DFT results

Compound & System & Functional & Remark & Result \\
\hline
Ru (0001), bare & reaction HfCp(NMe2)3 → Hf(C5H5)(NMe2)2* + NMe2* (HfCp(NMe2)3 = (cyclopentadienyl)tris(dimethylamido)hafnium) at a full inhibitor layer of 1-octanethiol (bound by OctSH → C8H17S* + ½ H2; 5.7 per nm²), 1.57 nm² cell & optB88-vdW//r²SCAN+rVV10 & not checked against measurements; a structure isn't fully relaxed; a surface atom is drawn up, over an unknown barrier; from a constrained structure, not a true saddle; the inhibitors move aside, over an unknown barrier & ΔE‡ relative to the separated reactants 7.11 eV; activation barrier from the adsorbed state 7.83 eV; E$_{TS}$(inhibited) − E$_{TS}$(uninhibited), each at its best site 8.82 eV \\
amorphous SiO$_{2}$ with 4.1 OH/nm² & reaction O-H* + RuCpEt(CO)2 → O-RuEt(CO)2* + CpH (RuCpEt(CO)2 = dicarbonyl(cyclopentadienyl)(ethyl)ruthenium) at a full inhibitor layer of bis(dimethylamino)dimethylsilane (bound by SiMe2(NMe2)2 + H* → SiC4H12N* + C2H7N; 2.1 per nm²), less one molecule per cell,, 1.45 nm² cell & ωB97M-V//r²SCAN+rVV10 & not checked against measurements; one patch of a glass that a learned potential made; the reference layer relaxed to a lower form; the slab has a lower form & ΔE‡ relative to the separated reactants 1.48 eV; activation barrier from the adsorbed state 2.32 eV; E$_{TS}$(inhibited) − E$_{TS}$(uninhibited), each at its best site 0.90 eV; ΔE, separated reactants → adsorbed products 0.75 eV; overall energy change of reaction from isolated reactants to isolated products 0.66 eV \\
bare W(110) & reaction AlMe2(OiPr) → AlC4H10O* + CH3* (AlMe2(OiPr) = isopropoxodimethylaluminium) at a full inhibitor layer of butanethiol (bound by BuSH → C4H9S* + ½ H2; 6.1 per nm²), 1.48 nm² cell & optB88-vdW//r²SCAN+rVV10 & not checked against measurements; the inhibitors move aside, over an unknown barrier; the top may be a constrained point on the way into the layer & ΔE‡ relative to the separated reactants 3.38 eV; E$_{TS}$(inhibited) − E$_{TS}$(uninhibited), each at its best site 5.92 eV \\
clean TiN(100) & reaction Mo(MeCp)(CO)2(NO) → O* + C8H7MoNO2* (Mo(MeCp)(CO)2(NO) = dicarbonyl(methylcyclopentadienyl)(nitrosyl)molybdenum) at a full inhibitor layer of aniline (bound by aniline → C6H6N* + ½ H2; 4.5 per nm²), 1.78 nm² cell & rev-vdW-DF2//r²SCAN+rVV10 & not checked against measurements; from a constrained structure, not a true saddle & ΔE‡ relative to the separated reactants 3.57 eV; E$_{TS}$(inhibited) − E$_{TS}$(uninhibited), each at its best site 5.32 eV \\